[transition-state theory on rev-vdW-DF2//r2SCAN+rVV10] bare Cu(111), reaction SiH3(NSi2H6) → SiH2(NSi2H6)* + H* at a full inhibitor layer of butanethiol (bound by BuSH → C4H9S* + ½ H2; 6.1 per nm²), less one molecule per cell,, 1.48 nm² cell, gas at 10 Pa (remark: not checked against measurements; assumes that the H is carried off; from a constrained structure, not a true saddle; the top may be a constrained point on the way into the layer; with estimated vibrations): log10 of the net turnover frequency in s⁻¹ at 150 °C, neglecting competing reactions = -6.0, log10 of the net turnover frequency in s⁻¹ at 250 °C, neglecting competing reactions = -5.3, log10 of the net turnover frequency in s⁻¹ at 350 °C, neglecting competing reactions = -4.7